{"formula": "reduced-density amorphous InGaZnO₄ (ρ = 5.53 g cm⁻³)", "case": "O atom (bonded to 2 In and 1 Ga at 1.81 to 2.14 Å), quenched structure 1, no defects", "xc": "r2SCAN with semicore states", "remark": "such values missed their lab check; a learned potential made the glass", "nuclear quadrupole coupling constant C_Q of ¹⁷O [MHz]": 4.85}
{"formula": "α-cristobalite SiO2(101) with 4.9 F per nm²", "case": "etch step (*O)3SiF + CF3(g) → (*O)2SiF• + *OCF3 (CF3• breaking the Si-O back bond, from the O side), 1.63 nm² cell", "xc": "ωB97M-V//r2SCAN+rVV10 with a CCSD(T) cluster correction", "remark": "not checked against measurements; other bonds change too", "reaction energy relative to the separated reactants [eV]": 0.62}